Calculated properties

Task: estimate the HSE12 result for CaAu2In (Fm-3m).
Answer: density of states within about 0.4 eV of the Fermi level 0.292 states/eV per atom

Task: estimate the DFT (PBEsol) result for neutral v_Nb in Cl5NbRb2Se (#107) (36-atom supercell).
Answer: net spin moment of the cell 0.999 μB and largest spin moment on one atom 0.358 μB

Q: What does PET-MAD-S 1.6 (machine-learned potential) give for francium copper arsenide (FrCuAs) (#12)?
A: The volume is 31.9 Å³/atom.

Q: What does HSE06 hybrid DFT give for the (100) tetragonal BH4K surface (film thickness 4.6 Å)?
A: The ionization energy is 7.59 eV.